Calculated properties

orthorhombic Pt₃SiGe in Cmcm, #63
functional: r2SCAN meta-GGA
remark: doubtful: it includes the strain energy of another functional's geometry
enthalpy of mixing ΔH_mix from the Cmcm end members Pt₃Ge₂ and Pt₃Si₂: -15.43 meV atom⁻¹